Zinc-site gold (Au_Zn) in zincite (zinc(II) oxide) (net spin 1 μB at charge +2 and 0 μB at charge +1) was studied in DFT (r2SCAN) (remark: one charge would lose its carrier to a band; depends on the cell's size; from an extrapolated curve; such values missed their lab check), where its relaxation energy (charge +2, from the geometry of charge +1) equals 0.26 eV and its Huang Rhys factor (charge +2, from the geometry of charge +1) equals 7.0.
The sulfur–sulfur complex (S_Si–S_Si) in c-silicon (net spin 0 μB at charge +2 and 1 μB at charge +1) was studied in HISS (remark: such values missed their lab check), where its relaxation energy (charge +2, from the geometry of charge +1) equals 0.02 eV, its Huang Rhys factor (charge +2, from the geometry of charge +1) equals 0.78, its effective phonon energy (charge +2, along the +2/+1 configuration coordinate) equals 26 meV, its relaxation energy (charge +1, from the geometry of charge +2) equals 0.02 eV, its Huang Rhys factor (charge +1, from the geometry of charge +2) equals 0.76 and its effective phonon energy (charge +1, along the +2/+1 configuration coordinate) equals 26 meV.
The nitrogen–vacancy complex (N_C–Va_C) in carbon (space group No. 227) (net spin 0 μB at charge +1 and 1 μB at charge 0) was studied in DFT (r2SCAN) (remark: may be a broken-symmetry spin state; such values missed their lab check), where its relaxation energy (charge +1, from the geometry of charge 0) equals 0.11 eV, its Huang Rhys factor (charge +1, from the geometry of charge 0) equals 1.4, its effective phonon energy (charge +1, along the +1/0 configuration coordinate) equals 84 meV, its relaxation energy (charge 0, from the geometry of charge +1) equals 0.12 eV, its Huang Rhys factor (charge 0, from the geometry of charge +1) equals 1.4 and its effective phonon energy (charge 0, along the +1/0 configuration coordinate) equals 87 meV.
W on Al's site in wurtzite AlN (space group P63mc) (net spin 2 μB at charge +1 and 3 μB at charge 0) was studied in hybrid DFT (HSE06) (remark: the spin is unsure; such values missed their lab check), where its relaxation energy (charge +1, from the geometry of charge 0) equals 1.16 eV, its Huang Rhys factor (charge +1, from the geometry of charge 0) equals 43, its effective phonon energy (charge +1, along the +1/0 configuration coordinate) equals 24 meV, its relaxation energy (charge 0, from the geometry of charge +1) equals 0.78 eV, its Huang Rhys factor (charge 0, from the geometry of charge +1) equals 30 and its effective phonon energy (charge 0, along the +1/0 configuration coordinate) equals 21 meV.
The gallium–vacancy complex (Ga_Al–Va_O) in alpha-aluminium oxide (space group No. 167) (net spin 0 μB at charge +2 and 1 μB at charge +1, in a metastable form at charge +1) was studied in DFT (r2SCAN) (remark: one charge is never the lowest (negative U); such values missed their lab check), where its relaxation energy (charge +2, from the geometry of charge +1) equals 1.47 eV, its Huang Rhys factor (charge +2, from the geometry of charge +1) equals 25, its effective phonon energy (charge +2, along the +2/+1 configuration coordinate) equals 49 meV, its relaxation energy (charge +1, from the geometry of charge +2) equals 1.50 eV, its Huang Rhys factor (charge +1, from the geometry of charge +2) equals 26 and its effective phonon energy (charge +1, along the +2/+1 configuration coordinate) equals 50 meV.
Within HISS, the titanium–nitrogen complex (Ti_Hf–Nᵢ) in monoclinic hafnium dioxide (net spin 1 μB at charge +2 and 0 μB at charge +1) (remark: a lower electronic state was found; such values missed their lab check) is found to have a relaxation energy (charge +2, from the geometry of charge +1) of 2.05 eV, a Huang Rhys factor (charge +2, from the geometry of charge +1) of 44, an effective phonon energy (charge +2, along the +2/+1 configuration coordinate) of 44 meV, a relaxation energy (charge +1, from the geometry of charge +2) of 2.42 eV, a Huang Rhys factor (charge +1, from the geometry of charge +2) of 37 and an effective phonon energy (charge +1, along the +2/+1 configuration coordinate) of 65 meV.
Within hybrid DFT (HSE06), Te on As's site next to a vacancy of As in zinc-blende GaAs (space group F-43m) (net spin 0 μB at charge +2 and 1 μB at charge +1) (remark: one charge is never the lowest (negative U); such values missed their lab check) is found to have a relaxation energy (charge +2, from the geometry of charge +1) of 0.45 eV and a relaxation energy (charge +1, from the geometry of charge +2) of 0.47 eV.
Within hybrid DFT (HSE06), Mg on Zn's site next to a vacancy of In in InGaZnO4 (space group P2/m) (with its cations ordered, on the In site with 6 O neighbours at a mean 2.19 Å, net spin 2 μB at charge -1 and 1 μB at charge -2) (remark: the same atoms are lower as another defect; from an extrapolated curve; such values missed their lab check) is found to have a relaxation energy (charge -1, from the geometry of charge -2) of 1.03 eV and a Huang Rhys factor (charge -1, from the geometry of charge -2) of 32.
Within hybrid DFT (HSE06), oxygen-site arsenic (As_O) in monoclinic zirconium oxide (on the O site with 3 Zr neighbours at a mean 2.09 Å, net spin 1 μB at charge +2 and 0 μB at charge +1) (remark: it has rearranged away from the named sites; one charge is never the lowest (negative U); such values missed their lab check) is found to have a relaxation energy (charge +2, from the geometry of charge +1) of 1.05 eV, a Huang Rhys factor (charge +2, from the geometry of charge +1) of 26, an effective phonon energy (charge +2, along the +2/+1 configuration coordinate) of 34 meV, a relaxation energy (charge +1, from the geometry of charge +2) of 0.90 eV, a Huang Rhys factor (charge +1, from the geometry of charge +2) of 29 and an effective phonon energy (charge +1, along the +2/+1 configuration coordinate) of 24 meV.
Silicon in an interstitial position (Siᵢ) in Al₈SbAs₇ (space group No. 216) (an ordered alloy) was studied in r2SCAN with HSE06 band edges (remark: a lower state may be missing; a charge may not be stable; unreliable, as a larger cell changes the relaxation energy greatly), where its relaxation energy (hole capture at charge +1) equals 0.21 eV and its mean phonon energy (hole capture at charge +1) equals 35 meV.
Within DFT (r2SCAN), titanium-site iron (Fe_Ti) in rutile titania (net spin 3 μB at charge +1 and 4 μB at charge 0) (remark: one charge is never the lowest (negative U); the spin is unsure; depends on the cell's size; from an extrapolated curve; such values missed their lab check) is found to have a relaxation energy (charge +1, from the geometry of charge 0) of 0.84 eV and a Huang Rhys factor (charge +1, from the geometry of charge 0) of 21.
Within DFT (r2SCAN), tin-site manganese (Mn_Sn) in rutile stannic oxide (space group No. 136) (net spin 3 μB at charge 0 and 4 μB at charge -1) (remark: one charge would lose its carrier to a band; such values missed their lab check) is found to have a relaxation energy (charge 0, from the geometry of charge -1) of 0.97 eV, a Huang Rhys factor (charge 0, from the geometry of charge -1) of 18, an effective phonon energy (charge 0, along the 0/-1 configuration coordinate) of 49 meV, an effective phonon energy (charge -1, along the 0/-1 configuration coordinate) of 45 meV and an emission width at 0 K (hole capture at charge -1) of 0.53 eV.
Within DD-r2SCAN, hafnium-site copper (Cu_Hf) in zircon-type hafnium orthosilicate (net spin 3 μB at charge 0 and 2 μB at charge -1) (remark: the same atoms are lower as another defect; the spin is unsure; such values missed their lab check) is found to have a relaxation energy (charge 0, from the geometry of charge -1) of 1.10 eV, a Huang Rhys factor (charge 0, from the geometry of charge -1) of 28, an effective phonon energy (charge 0, along the 0/-1 configuration coordinate) of 32 meV, a relaxation energy (charge -1, from the geometry of charge 0) of 1.45 eV, a Huang Rhys factor (charge -1, from the geometry of charge 0) of 33 and an effective phonon energy (charge -1, along the 0/-1 configuration coordinate) of 38 meV.
Within HISS, the magnesium–magnesium complex (Mg_Si–Mg_Si) in 4H-silicon carbide (space group No. 186) (on the quasi-cubic site of Si and the quasi-cubic site of Si, net spin 2 μB at charge -2 and 1 μB at charge -3) (remark: the spin is unsure; the pair isn't bound at some charges; such values missed their lab check) is found to have a relaxation energy (charge -2, from the geometry of charge -3) of 0.43 eV, a Huang Rhys factor (charge -2, from the geometry of charge -3) of 6.0, an effective phonon energy (charge -2, along the -2/-3 configuration coordinate) of 65 meV, a relaxation energy (charge -3, from the geometry of charge -2) of 0.50 eV, a Huang Rhys factor (charge -3, from the geometry of charge -2) of 6.5 and an effective phonon energy (charge -3, along the -2/-3 configuration coordinate) of 71 meV.
Within hybrid DFT (HSE06), nitrogen in an interstitial position (Nᵢ) in HZO (space group No. 7) (net spin 0 μB at charge +5 and 1 μB at charge +4, in a metastable form at charge +5) (remark: a lower electronic state was found; one charge is never the lowest (negative U); an unsure charge correction; a lower structure may be missing; such values missed their lab check) is found to have a relaxation energy (charge +5, from the geometry of charge +4) of 1.54 eV, a Huang Rhys factor (charge +5, from the geometry of charge +4) of 40, an effective phonon energy (charge +5, along the +5/+4 configuration coordinate) of 35 meV, a relaxation energy (charge +4, from the geometry of charge +5) of 1.60 eV, a Huang Rhys factor (charge +4, from the geometry of charge +5) of 40 and an effective phonon energy (charge +4, along the +5/+4 configuration coordinate) of 36 meV.
C on Si's site next to a vacancy of N in beta-Si3N4 (space group P63/m) (on the N site with 3 Si neighbours at a mean 1.73 Å, net spin 0 μB at charge +3 and 1 μB at charge +2) was studied in HISS (remark: one charge is never the lowest (negative U); such values missed their lab check), where its relaxation energy (charge +3, from the geometry of charge +2) equals 2.11 eV, its Huang Rhys factor (charge +3, from the geometry of charge +2) equals 65, its effective phonon energy (charge +3, along the +3/+2 configuration coordinate) equals 30 meV, its relaxation energy (charge +2, from the geometry of charge +3) equals 1.90 eV, its Huang Rhys factor (charge +2, from the geometry of charge +3) equals 46 and its effective phonon energy (charge +2, along the +3/+2 configuration coordinate) equals 38 meV.